First-principles data

Task: estimate the VASP (HSE06 single points, Freysoldt) result for threefold F beside Ti in HfO2 at Δμ(O) = −4 eV.
Answer: depth of the first electron 2.46 eV, relaxation energy of the first electron 0.890 eV and binding energy 0.0344 eV

Task: estimate the DFT code (r2SCAN, Freysoldt) result for fourfold vacancy beside Sc and Mg in Y2O3 at Δμ(O) = −2 eV.
Answer: depth of the first electron 1.60 eV and correlation energy U 0.899 eV

Q: What does VASP (PBEsol, Makov-Payne) give for ZrO2 with an O vacancy on a threefold site next to Ge (Δμ(O) = −3 eV)?
A: The depth of the first electron is 1.48 eV, the optical depth of the first electron is 2.75 eV and the binding energy is 0.510 eV.